First-principles data

We ran PET-OMat on monoclinic strontium cerium zirconium oxide Sr₂CeZrO₆ (#14) (temperature: 2400) and found that its mean linear thermal expansion from 300 K to 2400 K in dynamics under a universal potential is 15.5 10⁻⁶/K.

When rhombohedral yttrium scandium oxide Y₃ScO₆ (#148) (temperature: 2400) is calculated with PET-MAD, the mean linear thermal expansion from 300 K to 2400 K in dynamics under a universal potential is 10.5 10⁻⁶/K and the largest less least expansion among the cell's axes, from 300 K to 2400 K, in dynamics under a universal potential is 3.1 10⁻⁶/K.